Q: What does DFT-r2SCAN give for AsGaIn₅P₅ (P3m1) (+2% isotropic strain within the (11-20) plane)?
A: The calculated band gap is 0.27 eV.

Q: What does evGW0@PBEsol give for Hg2Be4S3Se3 (P3m1)?
A: The calculated band gap is 2.00 eV.

Q: What does DD-r2SCANH give for ScF3 (Pm-3m)?
A: The calculated band gap is 13.01 eV.

Task: estimate the DFT-HSE06 result for O₁₂SeTe₃ (P2).
Answer: calculated band gap 3.10 eV

Q: What does TPSS give for CNV₂W₂ (I-4m2)?
A: The calculated band gap is 0.00 eV.

Task: estimate the DFT-HSE06 result for AlCaGaS₂Se₂ (P2₁) (+1.6% equibiaxial strain in (010), other strain components zero).
Answer: calculated band gap 2.36 eV

Task: estimate the DD-r2SCANH result for GePtZr (F-43m) (-4.5% equibiaxial strain in (001), other strain components zero).
Answer: calculated band gap 1.67 eV

Task: estimate the DFT-HSE06 result for Al₂As₆GaIn₃ (P-4m2).
Answer: calculated band gap 1.19 eV

When Se (P3121) is measured, the band gap is 1.75 eV (300 K).
Q: What does HSE06+D3(BJ) give for trigonal Se (P3₁21)?
A: The calculated band gap is 1.62 eV.

Q: What does DFT-PBEsol give for FeTi₄Zn (P4/mmm)?
A: The calculated band gap is 0.00 eV.

Task: estimate the DFT-HSE06 result for AlCo₂Sc₂ (Immm).
Answer: calculated band gap 0.00 eV

Task: estimate the DFT-HSE06 result for PbS₄TeZn₄ (R3m) (lattice fixed to that of CdZn₄S₄Te).
Answer: calculated band gap 0.91 eV

Q: What does DFT-HSE06 give for Br₃Cl₂In₅ (C2/m)?
A: The calculated band gap is 1.80 eV.

Q: What does DD-r2SCANH give for La₂O₆PtZn (R-3)?
A: The calculated band gap is 3.88 eV.

Task: estimate the DFT-PBEsol result for AlGaIn₂P₂Sb₂ (Pm) (remark: doubtful: the gap is so narrow that the bands may be crossed or inverted).
Answer: calculated band gap 0.06 eV

Q: What does DFT-HSE06 give for GeK₂Na₂O₄ (C2/m)?
A: The calculated band gap is 2.30 eV.